orthorhombic Y3Fe2Si3 [Cmcm, No. 63] was studied in PBE, where its cell volume per atom equals 18.3 Å³/atom.
Within PET-OMAD-S (machine-learned potential), rhombohedral Pb4S3Se [R-3m, No. 166] (+3% [1-100]/[0001] shear strain) is found to have a strain-induced change in total energy of 3.226 meV atom⁻¹ and a shearing stress of 1.289 GPa.
Within GFN1-xTB (tight binding), SiSn [I-4m2] is found to have a cell volume per atom of 18.9 Å³/atom.
tetragonal Ti2Sn3O10 [P4_2/mnm, No. 136] was studied in r²SCAN, where its formation energy equals -2.43 eV atom⁻¹.